At the PBEsol on HSE06 geometries level, a Ni interstitial defect in monoclinic hafnium oxide (charge +1, spin 1/2, about Ci symmetry, nucleus: Hf with 7 O at 2.03 to 2.28 Å, 4.72 Å from the atom with the most spin, mean of 2 alike) (remark: hardly checked against measurements for such a metal; the isotropic part lacks core polarization) shows an isotropic ¹⁷⁷Hf hyperfine coupling a of -1.07 MHz and an axial ¹⁷⁷Hf hyperfine coupling b (A∥ = a + 2b) of -0.01 MHz.